Calculated properties

When the initial transition state for cleaving the Si-Si bond of SiH(OH)<sub>2</sub>-SiH<sub>3</sub> (cluster model of Si) with aqueous NH<sub>2</sub>O⁻ (3 further explicit waters, etchant at 1 mol/L, associative path; at this point: Si-O forms) is calculated with ωB97M-V/SMD//B3LYP-D4, the Si(central)–Si(leaving) Wiberg index is 0.92, the charge of the central Si in Knizia's intrinsic atomic orbital scheme is 1.22 e, the IAO atomic charge on the departing Si atom is 0.30 e and the Wiberg index of the developing Si···O bond is 0.16.
When SiF<sub>3</sub>-SiH<sub>2</sub>F (Si cluster model), second transition state of Si-Si bond cleavage by HF in aqueous solution (3 further explicit waters, etchant at 1 mol/L, associative path; at this point: Si-Si breaks and H transfer) is calculated with ωB97M-V/SMD//B3LYP-D4, the Si(central)–Si(leaving) Wiberg index is 0.25, the charge of the central Si in Knizia's intrinsic atomic orbital scheme is 1.97 e and the IAO atomic charge on the departing Si atom is 0.47 e.